We ran harmonic transition-state theory on RPBE//rev-vdW-DF2 on the surface reaction Ta(CH3)(NH2)Cl2(ads) + H(ads) → Ta(NH2)Cl2(ads) + CH4(ads) on N-terminated ε-TaN(10-11) (remark: a lower path, on which other bonds change too, may exist; a much lower path may exist) and found that its log10 of the forward rate constant in s⁻¹ (200 °C, per site at unit coverages) is -2.6, its log10 of the forward rate constant in s⁻¹ (300 °C, per site at unit coverages) is 0.2, its log10 of the forward rate constant in s⁻¹ (400 °C, per site at unit coverages) is 2.3 and its log10 of the backward rate constant in s⁻¹ (300 °C, per site at unit coverages) is -0.1.